Task: estimate the LDA result for AsSSe2Zn (No. 2) (remark: doubtful).
Answer: harmonic average of the effective mass of holes over crystal directions 0.644 mₑ